Calculations on Ag2ScInS4 (silver scandium indium sulfide) (I-4) with r2SCAN yield a hole polaron effective mass of 3.6 mₑ.
Experimentally, EuCd2Sb2 (P-3m1) has a Curie-Weiss temperature of 3 K (single crystal, dc susceptibility). With r²SCAN+U, we obtain for EuCd2Sb2 (europium cadmium antimonide) (P-3m1) a Weiss constant θ of -0.090 K.
Calculations on molybdenum at the niobium position (Mo_Nb) in B-niobium(V) oxide (in the growth regime where the defect forms most readily) with r²SCAN with HSE06 band edges (remark: further charges may be stable) yield a formation energy E_f of the defect with charge +1 for a Fermi level at the top of the valence band of -2.52 eV, a formation energy E_f of the defect with charge 0 for a Fermi level at the top of the valence band of 0.60 eV, a formation energy E_f of the defect with charge -1 for a Fermi level at the top of the valence band of 4.14 eV and a formation energy E_f of the defect with charge -2 for a Fermi level at the top of the valence band of 7.64 eV.
With HSE06, we obtain for Na4PaO5 (sodium protactinium oxide) (I4/m) a largest sphere-integrated O moment magnitude of 0.35 μ_B and a largest sphere-integrated Pa moment magnitude of 0.10 μ_B.
With HSE06+SOC, we obtain for a GaAs/In0.1875Ga0.8125As0.3125P0.375Sb0.3125 heterostructure, strained to GaAs (001) an Ec(In0.1875Ga0.8125As0.3125P0.375Sb0.3125) - Ec(GaAs) of 0.130 eV and a calculated energy gap of In0.1875Ga0.8125As0.3125P0.375Sb0.3125 of 1.102 eV.
With r²SCAN+rVV10, we obtain for CuAuTe (copper gold telluride) (C2/m) a Vzz(Au) of 14.7 ×10²¹ V/m² and an asymmetry parameter of the electric field gradient at Au of 0.70.
Calculations on p-type transport in AlInTeO6 (P-31c) with HSE06+SOC (remark: The holes are so heavy that they may hop rather than move in bands, which the calculation assumes) yield a 600 K Seebeck coefficient when doped to 1e+18 carriers per cubic centimeter of 896 μV K⁻¹, a 600 K Seebeck coefficient when doped to 1e+19 carriers per cubic centimeter of 698 μV K⁻¹, a 600 K Seebeck coefficient when doped to 1e+20 carriers per cubic centimeter of 499 μV K⁻¹ and a 600 K Seebeck coefficient when doped to 1e+21 carriers per cubic centimeter of 302 μV K⁻¹.
Calculations on MnPt6Cu (Fm-3m) with r²SCAN+SOC yield a magnetocrystalline anisotropy constant of -1.48 MJ/m³ and an E_MAE of -1.1 meV per magnetic atom.
Calculations on RuRhPt (Imm2) with r2SCAN yield a Vzz(Pt) of -1.05 ×10²¹ V/m² and an asymmetry parameter of the electric field gradient at Pt of 0.85.
Calculations on ErPt2Si (erbium platinum silicide) (Pnma) with r2SCAN yield a Vzz(Pt) of -16.7 ×10²¹ V/m², an asymmetry parameter of the electric field gradient at Pt of 0.40 and an asymmetry parameter of the electric field gradient at Si of 0.24.
With HSE06, we obtain for strontium at the lanthanum position adjacent to calcium at the lanthanum position (Sr_La–Ca_La) in rhombohedral LAO a metastable (-1/-2) charge transition level above the VBM of 0.46 eV and a metastable (-1/-2) charge transition level below the CBM of 5.00 eV.
With r2SCAN, we obtain for the (120) surface plane of α-lead(IV) oxide (terminated by O over O and O and, on the other side, terminated by Pb over Pb) a mean surface energy γ of 0.82 J m-2 and a mean surface stress (fxx + fyy)/2 (tension positive) of 0.3 N/m.
With GW (G0W0@r²SCAN), we obtain for CuYCaSeS2 (Cmcm) a calculated VBM–CBM gap of 2.5 eV.
With r2SCAN, we obtain for Pd2PtTe2 (Ibam) an asymmetry parameter of the electric field gradient at Te of 0.01.
With r2SCAN, we obtain for Au-197 Mossbauer data on KAuS2O8 (P-1) a quadrupole splitting ΔEQ of Au of 0.69 mm/s, a Vzz(Au) of 6.29 ×10²¹ V/m² and an asymmetry parameter of the electric field gradient at Au of 0.40.
With r²SCAN+SOC, we obtain for the La-Co-Ga compound La3Co2Ga2 (Immm) an orbital moment μL of Co for spins parallel to [1 0 0.12] of 0.078 μ_B and a m_orb(Co) for M ∥ [2 0 −1] of 0.080 μ_B.
With r²SCAN+SOC, we obtain for MnCu6Al (P-6m2) a μ_orb of Mn (spins ∥ b) of 0.011 μ_B and a m_orb(Mn) for M ∥ c of 0.011 μ_B.
Calculations on a gallium antisite on the nitrogen site (Ga_N) in ScGa7N8 (scandium gallium nitride) (Cm) (lattice site 2a (0.69 0 0.0), growth environment most favourable for its incorporation) with r²SCAN with HSE06 band edges (remark: further charges may be stable) yield a formation energy E_f of the defect with charge +4 for a Fermi level at the top of the valence band of -1.39 eV, a formation energy E_f of the defect with charge +3 for a Fermi level at the top of the valence band of 0.28 eV and a formation energy E_f of the defect with charge +2 for a Fermi level at the top of the valence band of 1.04 eV.
Calculations on Sr3Al2 (Cmmm) with r2SCAN yield a Vzz(Al) of -1.46 ×10²¹ V/m², an asymmetry parameter of the electric field gradient at Al of 0.64, an abs(CQ) for Al of 5.18 MHz and a highest ν_NQR(Al) of 1.45 MHz.
Calculations on Ir-193 Mossbauer data on Cr-Co-Ir compound CrCo2Ir (Ama2) with r2SCAN yield a quadrupole splitting ΔEQ of Ir of -1.73 mm/s, a Vzz(Ir) of -10.4 ×10²¹ V/m² and an asymmetry parameter of the electric field gradient at Ir of 0.71.
With r²SCAN+rVV10, we obtain for HgGaPaBr6 (mercury gallium protactinium bromide) (P-31c) a Vzz(Hg) of 0.80 ×10²¹ V/m², an asymmetry parameter of the electric field gradient at Hg of 0.00, an abs(CQ) for Hg of 7.49 MHz and a highest ν_NQR(Hg) of 3.74 MHz.
Calculations on the Ti-W-Ir compound Ti3WIr2 (P4/mmm) with r2SCAN yield a Vzz(Ir) of -19.3 ×10²¹ V/m², an asymmetry parameter of the electric field gradient at Ir of 0.00, an abs(CQ) for Ir of 380 MHz and a highest ν_NQR(Ir) of 190 MHz.
With r2SCAN, we obtain for Ir-193 Mossbauer data on Sr-Ir-Cu-Ga compound SrIr2CuGa4 (R-3m) a quadrupole splitting ΔEQ of Ir of 0.97 mm/s, a Vzz(Ir) of 6.27 ×10²¹ V/m² and an asymmetry parameter of the electric field gradient at Ir of 0.00.
With r²SCAN+rVV10 and r²SCAN, we obtain for GaInCu2Te2Se2 (C2) a hole polaron effective mass of 0.39 mₑ.
With r²SCAN+SOC, we obtain for SnCaS2F (P4/nmm) (remark: The undoped crystal's own electrons and holes change the coefficient by 10 μV/K or more up to 10²¹ per cm³ at 300 K, up to 10²¹ at 600 K and up to 10²¹ at 900 K, and the second set's often at heavier doping and lower temperature too. Those values, of which some even have their sign reversed, hang on the overlap, and on giving electrons and holes the same relaxation time. r2SCAN can close a real gap) an undoped Seebeck coefficient at 900 K in the density-of-states scattering model of -1 μV K⁻¹.
Calculations on BaAu2SnTe4 (barium gold tin telluride) (I222) with r²SCAN+rVV10 yield a Vzz(Au) of -37.1 ×10²¹ V/m² and an asymmetry parameter of the electric field gradient at Au of 0.17.
With r²SCAN+rVV10 with HSE06 band edges, we obtain for the ZrW2(110)/rhombohedral GeTe(11-20) contact (remark: this method failed a lab check: a barrier's change between two metals on one substrate) a ΦBp of 0.11 eV.
With r²SCAN+SOC, we obtain for CaYCuTe3 (calcium yttrium copper telluride) (P21/m) (remark: The undoped crystal's own electrons and holes change the coefficient by 10 μV/K or more up to 10¹⁸ per cm³ at 600 K and up to 10¹⁹ at 900 K, and the second set's often at heavier doping and lower temperature too. Those values, of which some even have their sign reversed, hang on the gap, and on giving electrons and holes the same relaxation time. r2SCAN usually makes a gap too narrow. HSE06 gives these bands a gap of 0.92 eV) an intrinsic Seebeck coefficient along the direction of highest electrical conductivity at 300 K of 20 μV K⁻¹ and an intrinsic Seebeck coefficient along the direction of highest electrical conductivity at 600 K of 2 μV K⁻¹.
Calculations on ScInS3 (scandium indium sulfide) (P21/m) with r²SCAN+SOC yield an intrinsic σ/τ along the most conductive axis at 900 K of 2.6e-05 ×10¹⁸ per Ω m s, an undoped electrical conductivity over relaxation time along the second principal axis at 900 K of 2.5e-05 ×10¹⁸ per Ω m s and an intrinsic conductivity per relaxation time σ/τ at 900 K along the least conductive axis of 2.4e-05 ×10¹⁸ per Ω m s.
Calculations on K4Ce3DyS8 (potassium cerium dysprosium sulfide) (R-3m) with r²SCAN+rVV10 shifted to the HSE06 gap yield a refractive index perpendicular to the c axis at 589 nm of 2.11 and a real part of the refractive index for E ∥ c at 589 nm of 1.99.
Calculations on MnScIrO6 (manganese scandium iridium oxide) (P-31c) with r²SCAN+U yield a Vzz(Ir) of 10.8 ×10²¹ V/m², an asymmetry parameter of the electric field gradient at Ir of 0.00, an abs(CQ) for Ir of 214 MHz and a highest ν_NQR(Ir) of 107 MHz.
With r²SCAN with HSE06 band edges, we obtain for a barium antisite on the thulium site (Ba_Tm) in double perovskite NbTmBa2O6 (in the growth regime where the defect forms most readily) (remark: further charges may be stable) a formation energy (EF = Eg/2) of 1.41 eV.